Task: estimate the HSE06+D3 result for C2H6Mg in P21/c.
Answer: ρ 1.212 g cm⁻³, average nearest-neighbor distance ⟨d_NN⟩ 1.215 Å, cell parameter a 6.805 Å, b 7.447 Å, c lattice constant 6.524 Å and lattice parameter β (conventional cell) 115.6 deg

Task: estimate the PET-MAD-S 1.6 (machine-learned potential) result for CuCdAlTe3 in Cm.
Answer: formation energy per atom -0.47 eV atom⁻¹

Task: estimate the PBEsol+DMFT result for RbNaMnH6 in F-43m.
Answer: largest screened d-shell local moment in the paramagnetic phase 3.256 μB and largest instantaneous d-shell magnetic moment 3.413 μB

Task: estimate the rVV10 result for tin(IV) sulfide (SnS2) in R-3m.
Answer: atomic volume 26.3 Å³/atom

Q: What does r2SCAN meta-GGA give for ZrHfSnS6 in P3m1 (on the lattice of ZrHfSnSe6)?
A: The calculated bandgap energy is 1.44 eV.

Task: estimate the HSE03 result for ordered In0.5Sc0.5BN2 in P3m1.
Answer: calculated bandgap energy 2.18 eV

Q: What does r2SCAN-L give for MoSn3S2Se6 in P3m1 (remark: doubtful: it includes the strain energy of another functional's geometry)?
A: The formation energy per atom is -0.39 eV atom⁻¹.

Task: estimate the PET-MAD-S 1.6 (machine-learned potential) result for MgCdZn2Te4 in Amm2.
Answer: softest optical mode frequency at q = 0 (negative if unstable) 37.95 1/cm

Q: What does optB88-vdW give for alpha-AgGaO2 in R-3m?
A: The electron band mass is 0.28 m_e.

Task: estimate the HSE06 hybrid DFT result for NiPt3O8 in P-3m1 (+2.25% biaxial strain in the (0001) plane).
Answer: calculated minimum direct energy gap 2.007 eV

Q: What does MS1 give for In3BN2As2 in Cm?
A: The N(E) within ~0.2 eV of E_F is 0.070 states/eV per atom.

Q: What does GFN1-xTB (tight binding) give for Pd7Al in I4/mmm (+0.8% biaxial strain in the (001) plane)?
A: The atomic volume is 15.4 Å³/atom.

Q: What does r2SCAN meta-GGA give for Pd3Fe7 in C2/m (no spin)?
A: The calculated bandgap energy is 0.00 eV.

Q: What does HSE06 hybrid DFT give for Pd2AuAgSn4 in P-3m1 (+1.5% uniaxial strain along [0001])?
A: The atomic volume is 21.5 Å³/atom.

Task: estimate the GFN1-xTB (tight binding) result for Ti8Co in I4/mmm (at 12 GPa).
Answer: atomic volume 15.3 Å³/atom

Q: What does HISS give for IrCo6Ni5 in Cmmm (+3% uniaxial strain along [001]) (remark: doubtful: the run may have ended in a false, metastable or unconverged electronic or spin state)?
A: The net magnetization is 1.37 μB per atom.

Task: estimate the DFT-LDA result for CsAg2AuS2 in C2/c (remark: doubtful).
Answer: electron band mass 0.46 m_e

Q: What does HSE06 hybrid DFT give for RuTi2O6 in P312 (+0.75% biaxial strain in the (0001) plane)?
A: The calculated bandgap energy is 0.00 eV.

Task: estimate the DFT-LDA result for tetragonal bismuthyl bromide (-1.5% biaxial strain in the (001) plane).
Answer: calculated bandgap energy 2.30 eV
In experiments on unstrained BiOBr (P4/nmm), the band gap is 2.6 eV (approximate value).

Task: estimate the r2SCAN+D3(BJ) result for ordered HfVS0.5Se3.5 in P3m1.
Answer: calculated bandgap energy 0.00 eV

Task: estimate the MACE-MPA-0 (machine-learned potential) result for TaTiIr6 in P-6m2.
Answer: elastic stiffness constant C44 121.5 GPa, Poisson's ratio (Hill) 0.304, longitudinal sound speed in the polycrystalline material 5.338 km/s, polycrystalline transverse sound velocity 2.830 km/s and θ_D from the mean sound velocity 383.7 K

Task: estimate the SOGGA11 result for V7Ru in I4/mmm (-4.5% uniaxial strain along [001], other dimensions held).
Answer: N(E) within ~0.2 eV of E_F 1.115 states/eV per atom, strain energy E_s 28.80 meV/atom and uniaxial tensile stress (negative in compression) -14.47 GPa

Task: estimate the r2SCAN+D3(BJ) result for C6H18B3Cl6N3Pb3 in R3c.
Answer: G_H 6.37 GPa, VRH-averaged elastic modulus E 16.34 GPa, elastic stiffness constant C11 27.53 GPa, elastic stiffness constant C12 8.12 GPa and elastic stiffness constant C13 7.39 GPa

Q: What does r2SCAN meta-GGA give for TaTiNb4Ge4 in P4/m?
A: The N(E) within ~0.2 eV of E_F is 0.505 states/eV per atom.

Task: estimate the optB88-vdW result for K4NiO4 in C2/m (no spin) (remark: doubtful: it includes the strain energy of another functional's geometry).
Answer: energy with respect to the ferromagnetically initialized state 322.6 meV per Ni atom

Task: estimate the v2-sregTM result for SrZn3Ga in I4mm (+1.5% biaxial strain in the (110) plane).
Answer: N(E) within ~0.2 eV of E_F 0.454 states/eV per atom

Task: estimate the LAK result for YLuH2O2S2 in Pm.
Answer: m_h* (harmonic average over directions) 1.046 m_e

Q: What does DFT (PBEsol) give for Ta5Zn3 in I4/mcm?
A: The atomic volume is 16.1 Å³/atom.

Q: What does DFT (PBEsol) give for TiHfCN in R3m (on the lattice of VHfCN)?
A: The average nearest-neighbor distance ⟨d_NN⟩ is 2.147 Å and the average distance from the Ti site to its 6 nearest neighbors is 2.133 Å.

Task: estimate the WC result for PtAuIn3 in P2/m (remark: doubtful: it includes the strain energy of another functional's geometry).
Answer: formation energy per atom -0.32 eV atom⁻¹

Q: What does MACE-MPA-0 (machine-learned potential) give for RuCoCuAl in P4mm?
A: The elastic stiffness constant C44 is 124.5 GPa and the Poisson's ratio (Hill) is 0.318.

Task: estimate the r2SCAN+rVV10 result for LiFeHfZrO6 in R3.
Answer: atomic volume 11.3 Å³/atom